| Crystal | Space group | Case | Theory | Remark | Result |
|---|---|---|---|---|---|
| Ag$_{3}$BiSe$_{4}$ | C2/m | neutral vacancy on the Bi sublattice (V$_{Bi}$), Bi-rich chemical potentials | r2SCAN | - | unrelaxed defect formation energy 2.52 eV |
| Rb$_{2}$TiF$_{6}$ | P6$_{3}$mc | - | r2SCAN | - | Rb c-axis RMS displacement at 298 K 0.150 angstrom; u$_{rms}$ of Rb perpendicular to c at 298 K 0.142 angstrom; Ti c-axis RMS displacement at 298 K 0.126 angstrom; u$_{rms}$ of Ti perpendicular to c at 298 K 0.116 angstrom; F c-axis RMS displacement at 298 K 0.167 angstrom; u$_{rms}$ of F perpendicular to c at 298 K 0.161 angstrom |
| orthorhombic perovskite LaYO$_{3}$ | - | Cl at the O position (Cl$_{O}$), 8d site (0.19, 0.57, 0.69), growth conditions most favorable to the defect | r2SCAN with HSE06 band edges | - | formation energy at the VBM for charge state +1 -2.48 eV; formation energy at the VBM for charge state -1 8.26 eV |
| NaPu5Br12 (sodium plutonium bromide) | #12 | - | r2SCAN+rVV10 | - | average QTAIM atomic volume of Na 9.8 Å^3; average QTAIM atomic volume of Pu 23.9 Å^3; average QTAIM atomic volume of Br 39.4 Å^3 |
| La$_{18.18}$O$_{63.64}$Si$_{18.18}$ glass | - | interstitial Cu atom (Cu$_{i}$) | HSE06 | this method missed its lab check; a learned potential made the glass | standard deviation of the vertical +2 → +1 trap level above the valence band edge, taken over sites 0.36 eV; standard deviation of the vertical 0 → +1 trap level above the valence band edge, taken over sites 0.90 eV; standard deviation of the vertical 0 → -1 trap level above the valence band edge, taken over sites 0.59 eV; standard deviation of the vertical -1 → 0 trap level above the valence band edge, taken over sites 0.77 eV |
| trigonal K$_{2}$GeF$_{6}$ | - | Sb at the Ge position (Sb$_{Ge}$), Δμ at the growth limit of lowest defect ΔH$_{f}$ | r2SCAN with HSE06 band edges | - | defect formation energy E^f for a mid-gap Fermi level -0.30 eV |
| Ba$_{4}$InNbO$_{8}$ | Cmmm | - | r2SCAN | - | effective mass of the hole polaron 6.5 m₀ |
| (O$_{2}$)RhF$_{5}$ | C2/m | - | r2SCAN+rVV10 | - | magnetic moment per atom 0.0 μB per atom |